compound; system; functional; remark; result
Cl substituting for Si at the metastable form of the coincidence interface of Si-terminated NiSi2(111) with N-terminated TiN(111); solute at an Si site, 1.8 Å from the interface plane, 0.88 nm² of interface per solute atom, matching 7:12 surface unit cells, rotated 10.9°, TiN at -2.8% and -2.8% strain; r2SCAN meta-GGA; "not checked against measurements; an idealized interface, with no sites tried inside the TiN; the clean interface may be only metastable; the solute relaxes over 1 Å off that site"; segregation energy from substitutional solution in the NiSi₂ bulk (negative when the solute is bound) -1.82 eV
NiSi₂ (fluorite, C1), Σ11 (113)[11̄0] symmetric tilt GB, Mn on Ni site; one segregated atom for every 0.72 nm² of boundary; GGA-PBEsol; not checked against measurements; ΔE_seg for the lowest-energy segregation site, bulk NiSi₂ substitutional reference (negative = attractive) 0.47 eV